DFT results

Li2NiBr5 [Cm]
functional: DFT-PBEsol
largest single-site spin moment (m_max): 0.279 Bohr magnetons

IrMn2O4 [P2/m]
functional: DFT-PBEsol
largest single-site spin moment (m_max): 4.150 Bohr magnetons
energy relative to the ordered Cmmm structure: 91.74 meV/atom

CrLiS2 [P-3m1], in the unit cell of LiCrSe2
functional: WC
largest single-site spin moment (m_max): 2.777 Bohr magnetons
magnetocrystalline anisotropy energy (positive for an easy axis): 0.012 meV/atom
MCA energy density (+ easy axis, − easy plane): 0.110 MJ/m³
orbital part of the moment on the most strongly magnetic element: -0.031 Bohr magnetons
experiment: unstrained CrLiS2 (P-3m1): ordered moment 2.26 μB (for Cr, powder neutron diffraction)

AuUCsTe3 [Cmcm]
functional: DFT-r2SCAN
remark: doubtful: the cells may be in different spin or electronic states, so their differences needn't come from the stated change
largest single-site spin moment (m_max): 2.245 Bohr magnetons

rhodochrosite (manganese carbonate) [R-3c], ε_[0001] = -2%, uniaxial
functional: mBJ
largest single-site spin moment (m_max): 4.598 Bohr magnetons
experiment: unstrained MnCO3 (calcite, R-3c): ordered moment 5 μB (for Mn)

MnLi2Cl4 [I-42m], 120° spiral magnetic order
functional: DFT-PBEsol
largest single-site spin moment (m_max): 4.332 Bohr magnetons
E − E(FM start): -1.272 meV per Mn atom

AmOCl (americium oxychloride) [P4/nmm], ε_[110] = +1.5%, uniaxial
functional: DFT-PBEsol
largest single-site spin moment (m_max): 5.341 Bohr magnetons
strain energy: 0.873 meV/atom
uniaxial normal stress (compression negative): 1.453 GPa

FeAg2GeSe4 [Pmn2_1]
functional: optB88-vdW
remark: not the ground state
largest single-site spin moment (m_max): 3.069 Bohr magnetons